Computed values

Formula & Symmetry & System & Theory & Remark & Result \\
\hline
Al2Mg & I4_1/amd, no. 141 & (101) top surface, current in that plane and perpendicular to [010], single crystal with fully diffuse surfaces & r²SCAN + a Boltzmann size-effect model & not checked against measurements; its bulk resistivity comes from a calculation that missed its lab check & resistivity of a 5 nm wide square wire at 295 K 24.7 μΩ cm; resistivity of a 10 nm wide square wire at 295 K 15.4 μΩ cm; resistivity of a 20 nm wide square wire at 295 K 10.7 μΩ cm \\
CaCu2Si2 & I4/mmm & (100) top surface, current along [010], single crystal with fully diffuse surfaces & r²SCAN + a Boltzmann size-effect model & not checked against measurements; its bulk resistivity comes from a calculation that missed its lab check & resistivity of a 5 nm wide square wire at 295 K 39.8 μΩ cm; resistivity of a 10 nm wide square wire at 295 K 24.3 μΩ cm; resistivity of a 20 nm wide square wire at 295 K 16.5 μΩ cm \\
L12 NbRh3 & - & averaged over orientations, single crystal with fully diffuse surfaces & r²SCAN + a Boltzmann size-effect model & not checked against measurements; its bulk resistivity comes from a calculation that missed its lab check & resistivity of a 5 nm wide square wire at 295 K 27.5 μΩ cm; resistivity of a 10 nm wide square wire at 295 K 18.1 μΩ cm; resistivity of a 20 nm wide square wire at 295 K 13.2 μΩ cm; resistivity of a 50 nm wide square wire at 295 K 10.3 μΩ cm \\
NbPd2 & Immm & averaged over orientations, single crystal with fully diffuse surfaces & r²SCAN + SOC + a Boltzmann size-effect model & not checked against measurements; its bulk resistivity comes from a calculation that missed its lab check & resistivity of a 5 nm wide square wire at 295 K 35.0 μΩ cm; resistivity of a 10 nm wide square wire at 295 K 24.3 μΩ cm; resistivity of a 20 nm wide square wire at 295 K 19.0 μΩ cm; resistivity of a 50 nm wide square wire at 295 K 15.9 μΩ cm \\
orthorhombic tricopper germanide & - & (101) top surface, current in that plane and perpendicular to [010], single crystal with fully diffuse surfaces, with the a axis shorter than b & r²SCAN + a Boltzmann size-effect model & not checked against measurements; its bulk resistivity comes from a calculation that missed its lab check & resistivity of a 5 nm wide square wire at 295 K 29.5 μΩ cm; resistivity of a 10 nm wide square wire at 295 K 18.4 μΩ cm; resistivity of a 20 nm wide square wire at 295 K 12.9 μΩ cm \\
AlOs & Pm-3m, no. 221 & (110) top surface, current in that plane and perpendicular to [001], single crystal with fully diffuse surfaces & r²SCAN + a Boltzmann size-effect model & not checked against measurements; its bulk resistivity comes from a calculation that missed its lab check & resistivity of a 5 nm wide square wire at 295 K 17.7 μΩ cm; resistivity of a 10 nm wide square wire at 295 K 12.1 μΩ cm; resistivity of a 20 nm wide square wire at 295 K 9.13 μΩ cm \\
β1-NiZn & P4/mmm, no. 123 & (101) top surface, current in that plane and perpendicular to [010], single crystal with fully diffuse surfaces & r²SCAN + a Boltzmann size-effect model & not checked against measurements; its bulk resistivity comes from a calculation that missed its lab check & resistivity of a 5 nm wide square wire at 295 K 22.4 μΩ cm; resistivity of a 10 nm wide square wire at 295 K 12.9 μΩ cm; resistivity of a 20 nm wide square wire at 295 K 8.04 μΩ cm \\
AlCTa2 MAX phase & P6_3/mmc, no. 194 & (0001) top surface, current along [11-20], single crystal with fully diffuse surfaces & r²SCAN + a Boltzmann size-effect model & not checked against measurements; its bulk resistivity comes from a calculation that missed its lab check & resistivity of a 5 nm wide square wire at 295 K 22.8 μΩ cm; resistivity of a 10 nm wide square wire at 295 K 16.4 μΩ cm; resistivity of a 20 nm wide square wire at 295 K 13.0 μΩ cm \\
WC-type tantalum(III) nitride & - & (11-20) top surface, current in that plane and perpendicular to [0001], single crystal with fully diffuse surfaces & r²SCAN + a Boltzmann size-effect model & not checked against measurements; its bulk resistivity comes from a calculation that missed its lab check & resistivity of a 5 nm wide square wire at 295 K 379 μΩ cm; resistivity of a 10 nm wide square wire at 295 K 212 μΩ cm; resistivity of a 20 nm wide square wire at 295 K 124 μΩ cm \\
full-Heusler InNi2Sc & - & averaged over orientations, single crystal with fully diffuse surfaces & r²SCAN + a Boltzmann size-effect model & not checked against measurements; its bulk resistivity comes from a calculation that missed its lab check & resistivity of a 5 nm wide square wire at 295 K 34.0 μΩ cm; resistivity of a 10 nm wide square wire at 295 K 24.0 μΩ cm; resistivity of a 20 nm wide square wire at 295 K 19.1 μΩ cm; resistivity of a 50 nm wide square wire at 295 K 16.4 μΩ cm \\
delta-AuSn & - & averaged over orientations, single crystal with fully diffuse surfaces & PBEsol + a Boltzmann size-effect model & not checked against measurements; its bulk resistivity comes from a calculation that missed its lab check & resistivity of a 5 nm wide square wire at 295 K 32.5 μΩ cm; resistivity of a 10 nm wide square wire at 295 K 21.4 μΩ cm; resistivity of a 20 nm wide square wire at 295 K 15.9 μΩ cm; resistivity of a 50 nm wide square wire at 295 K 12.7 μΩ cm \\
Al5Mo & R-3c, no. 167 & (10-10) top surface, current in that plane and perpendicular to [-12-10], single crystal with fully diffuse surfaces & r²SCAN + a Boltzmann size-effect model & not checked against measurements; its bulk resistivity comes from a calculation that missed its lab check & resistivity of a 5 nm wide square wire at 295 K 61.5 μΩ cm; resistivity of a 10 nm wide square wire at 295 K 40.8 μΩ cm; resistivity of a 20 nm wide square wire at 295 K 29.8 μΩ cm \\
V & Im-3m & (110) top surface, current along [1-11], single crystal with fully diffuse surfaces & r²SCAN + a Boltzmann size-effect model & not checked against measurements; the mean free path is too short for Boltzmann transport to be reliable & resistivity of a 5 nm wide square wire at 295 K 35.4 μΩ cm; resistivity of a 10 nm wide square wire at 295 K 32.3 μΩ cm; resistivity of a 20 nm wide square wire at 295 K 30.9 μΩ cm \\
Al3Ni5 & Cmmm, no. 65 & (110) top surface, current in that plane and perpendicular to [001], single crystal with fully diffuse surfaces, with the a axis shorter than b & r²SCAN + a Boltzmann size-effect model & not checked against measurements; its bulk resistivity comes from a calculation that missed its lab check & resistivity of a 5 nm wide square wire at 295 K 44.3 μΩ cm; resistivity of a 10 nm wide square wire at 295 K 29.6 μΩ cm; resistivity of a 20 nm wide square wire at 295 K 22.2 μΩ cm \\
Mo & Im-3m & (001) top surface, current in that plane and perpendicular to [100], single crystal with fully diffuse surfaces & r²SCAN + a Boltzmann size-effect model & not checked against measurements & resistivity of a 5 nm wide square wire at 295 K 18.5 μΩ cm; resistivity of a 10 nm wide square wire at 295 K 12.1 μΩ cm; resistivity of a 20 nm wide square wire at 295 K 8.71 μΩ cm \\
Al2CaZn2 & I4/mmm, no. 139 & (110) top surface, current along [1-10], single crystal with fully diffuse surfaces & r²SCAN + a Boltzmann size-effect model & not checked against measurements; its bulk resistivity comes from a calculation that missed its lab check & resistivity of a 5 nm wide square wire at 295 K 26.1 μΩ cm; resistivity of a 10 nm wide square wire at 295 K 16.9 μΩ cm; resistivity of a 20 nm wide square wire at 295 K 12.2 μΩ cm \\
RhZn & Pm-3m, no. 221 & (110) top surface, current along [001], single crystal with fully diffuse surfaces & r²SCAN + a Boltzmann size-effect model & not checked against measurements; its bulk resistivity comes from a calculation that missed its lab check & resistivity of a 5 nm wide square wire at 295 K 20.9 μΩ cm; resistivity of a 10 nm wide square wire at 295 K 12.8 μΩ cm; resistivity of a 20 nm wide square wire at 295 K 8.62 μΩ cm \\
Ge2LuNi2 & I4/mmm, no. 139 & (001) top surface, current along [100], single crystal with fully diffuse surfaces & r²SCAN + a Boltzmann size-effect model & not checked against measurements; its bulk resistivity comes from a calculation that missed its lab check & resistivity of a 5 nm wide square wire at 295 K 58.9 μΩ cm; resistivity of a 10 nm wide square wire at 295 K 44.6 μΩ cm; resistivity of a 20 nm wide square wire at 295 K 37.3 μΩ cm \\
Au3Cu & Pm-3m, no. 221 & (111) top surface, current along [10-1], single crystal with fully diffuse surfaces & r²SCAN + a Boltzmann size-effect model & not checked against measurements; its bulk resistivity comes from a calculation that missed its lab check & resistivity of a 5 nm wide square wire at 295 K 24.1 μΩ cm; resistivity of a 10 nm wide square wire at 295 K 14.7 μΩ cm; resistivity of a 20 nm wide square wire at 295 K 9.86 μΩ cm \\
CrB-type scandium monosilicide & - & (110) top surface, current in that plane and perpendicular to [001], single crystal with fully diffuse surfaces & r²SCAN + a Boltzmann size-effect model & not checked against measurements; its bulk resistivity comes from a calculation that missed its lab check & resistivity of a 5 nm wide square wire at 295 K 118 μΩ cm; resistivity of a 10 nm wide square wire at 295 K 73.4 μΩ cm; resistivity of a 20 nm wide square wire at 295 K 51.5 μΩ cm \\
C15 HfMo2 & - & (111) top surface, current in that plane and perpendicular to [10-1], single crystal with fully diffuse surfaces & r²SCAN + a Boltzmann size-effect model & not checked against measurements; its bulk resistivity comes from a calculation that missed its lab check & resistivity of a 5 nm wide square wire at 295 K 36.1 μΩ cm; resistivity of a 10 nm wide square wire at 295 K 23.8 μΩ cm; resistivity of a 20 nm wide square wire at 295 K 17.6 μΩ cm \\
MgCuSn & F-43m & (111) top surface, current in that plane and perpendicular to [10-1], single crystal with fully diffuse surfaces & r²SCAN + a Boltzmann size-effect model & not checked against measurements; its bulk resistivity comes from a calculation that missed its lab check & resistivity of a 5 nm wide square wire at 295 K 26.4 μΩ cm; resistivity of a 10 nm wide square wire at 295 K 16.0 μΩ cm; resistivity of a 20 nm wide square wire at 295 K 10.7 μΩ cm \\
D022 Ni3V & - & (101) top surface, current along [010], single crystal with fully diffuse surfaces & r²SCAN + a Boltzmann size-effect model & not checked against measurements; its bulk resistivity comes from a calculation that missed its lab check & resistivity of a 5 nm wide square wire at 295 K 33.8 μΩ cm; resistivity of a 10 nm wide square wire at 295 K 24.3 μΩ cm; resistivity of a 20 nm wide square wire at 295 K 19.1 μΩ cm \\
h-Al2Ti & - & (101) top surface, current along [10-1], single crystal with fully diffuse surfaces, with the a axis shorter than b & r²SCAN + a Boltzmann size-effect model & not checked against measurements; its bulk resistivity comes from a calculation that missed its lab check & resistivity of a 5 nm wide square wire at 295 K 60.6 μΩ cm; resistivity of a 10 nm wide square wire at 295 K 38.6 μΩ cm; resistivity of a 20 nm wide square wire at 295 K 27.4 μΩ cm \\
L12 Al3Li & - & (001) top surface, current in that plane and perpendicular to [100], single crystal with fully diffuse surfaces & r²SCAN + a Boltzmann size-effect model & not checked against measurements; its bulk resistivity comes from a calculation that missed its lab check & resistivity of a 5 nm wide square wire at 295 K 21.8 μΩ cm; resistivity of a 10 nm wide square wire at 295 K 13.1 μΩ cm; resistivity of a 20 nm wide square wire at 295 K 8.65 μΩ cm \\
B2CoW2 & Immm, no. 71 & averaged over orientations, single crystal with fully diffuse surfaces & r²SCAN + SOC + a Boltzmann size-effect model & not checked against measurements; its bulk resistivity comes from a calculation that missed its lab check & resistivity of a 5 nm wide square wire at 295 K 44.2 μΩ cm; resistivity of a 10 nm wide square wire at 295 K 32.4 μΩ cm; resistivity of a 20 nm wide square wire at 295 K 26.6 μΩ cm; resistivity of a 50 nm wide square wire at 295 K 23.3 μΩ cm \\
D022 Ni3Ta & - & averaged over orientations, single crystal with fully diffuse surfaces & r²SCAN + SOC + a Boltzmann size-effect model & not checked against measurements; its bulk resistivity comes from a calculation that missed its lab check & resistivity of a 5 nm wide square wire at 295 K 37.0 μΩ cm; resistivity of a 10 nm wide square wire at 295 K 23.3 μΩ cm; resistivity of a 20 nm wide square wire at 295 K 16.3 μΩ cm; resistivity of a 50 nm wide square wire at 295 K 12.2 μΩ cm \\
LaPt & Cmcm, no. 63 & (011) top surface, current along [100], single crystal with fully diffuse surfaces & r²SCAN + a Boltzmann size-effect model & not checked against measurements; its bulk resistivity comes from a calculation that missed its lab check & resistivity of a 5 nm wide square wire at 295 K 38.2 μΩ cm; resistivity of a 10 nm wide square wire at 295 K 28.4 μΩ cm; resistivity of a 20 nm wide square wire at 295 K 23.6 μΩ cm \\
Cu2Cd Laves phase & P63/mmc & averaged over orientations, single crystal with fully diffuse surfaces & r²SCAN + SOC + a Boltzmann size-effect model & not checked against measurements; its bulk resistivity comes from a calculation that missed its lab check & resistivity of a 5 nm wide square wire at 295 K 26.3 μΩ cm; resistivity of a 10 nm wide square wire at 295 K 16.7 μΩ cm; resistivity of a 20 nm wide square wire at 295 K 11.8 μΩ cm; resistivity of a 50 nm wide square wire at 295 K 8.83 μΩ cm \\
CsCl-type PdSc & - & (110) top surface, current along [001], single crystal with fully diffuse surfaces & r²SCAN + a Boltzmann size-effect model & not checked against measurements; its bulk resistivity comes from a calculation that missed its lab check & resistivity of a 5 nm wide square wire at 295 K 19.4 μΩ cm; resistivity of a 10 nm wide square wire at 295 K 15.1 μΩ cm; resistivity of a 20 nm wide square wire at 295 K 12.7 μΩ cm \\
scandium monogermanide & Cmcm, no. 63 & (111) top surface, current along [1-10], single crystal with fully diffuse surfaces & r²SCAN + a Boltzmann size-effect model & not checked against measurements; its bulk resistivity comes from a calculation that missed its lab check & resistivity of a 5 nm wide square wire at 295 K 126 μΩ cm; resistivity of a 10 nm wide square wire at 295 K 79.4 μΩ cm; resistivity of a 20 nm wide square wire at 295 K 56.8 μΩ cm \\
LuSi & Cmcm & (101) top surface, current along [10-1], single crystal with fully diffuse surfaces & r²SCAN + a Boltzmann size-effect model & not checked against measurements; its bulk resistivity comes from a calculation that missed its lab check & resistivity of a 5 nm wide square wire at 295 K 91.0 μΩ cm; resistivity of a 10 nm wide square wire at 295 K 62.3 μΩ cm; resistivity of a 20 nm wide square wire at 295 K 47.3 μΩ cm \\